CaPtSn (Pnma) was studied in r2SCAN meta-GGA, where its E_form equals -1.00 eV/atom.